Calculated properties

triclinic Cr4OF11 [P-1, No. 2] by r²SCAN+U => fully spin-polarised energy range at the top of the valence band 2.03 eV, onset of opposite-spin states above the bottom of the conduction band 2.27 eV
cubic Fr2RbCeCl6 [Fm-3m, No. 225] by r²SCAN+U => fully spin-polarised energy range at the top of the valence band 2.46 eV, onset of opposite-spin states above the bottom of the conduction band 0.81 eV
monoclinic CsTl2CeBr6 [P2_1/c, No. 14] by r²SCAN+U => fully spin-polarised energy range at the top of the valence band 0.90 eV, onset of opposite-spin states above the bottom of the conduction band 0.84 eV
orthorhombic Sr2MnNpSe5 [Cmc2_1, No. 36] by r²SCAN+rVV10 => fully spin-polarised energy range at the top of the valence band 0.94 eV, onset of opposite-spin states above the bottom of the conduction band 0.83 eV